- tetragonal NaAg4I5 (I4/mmm, tetragonal): PET-OMat-S (machine-learned potential) K_0 28 GPa
- Ti3NbGa2N2 (P3m1): MACE-MPA-0 (machine-learned potential) K_0 161 GPa
- monoclinic NbWMoC3 (Cm, monoclinic): PBEsol K_0 350 GPa
- GaAl3N4 (Pm): PET-OMAD-S (machine-learned potential) K_0 192 GPa
- tetragonal CoRhPt4Al6 (I4/mmm, tetragonal): PET-OMat-S (machine-learned potential) K_0 152 GPa
- cubic SrCaZnGa (F-43m, cubic): HSE06 K_0 32 GPa
- cubic CsNa2Sb (Fm-3m, cubic): PBEsol K_0 19 GPa
- tetragonal Mo3Ru2Cu (P4/mmm, tetragonal): PBEsol K_0 266 GPa
- rhombohedral BaP2B2O7 (R-3m, rhombohedral): PBEsol K_0 106 GPa
- rhombohedral LiAl2NbO6 (R3, rhombohedral): r2SCAN K_0 174 GPa
- TiSiC2 (R3m): PBEsol K_0 192 GPa
- Al3PAsSb (Cm): PBEsol K_0 69 GPa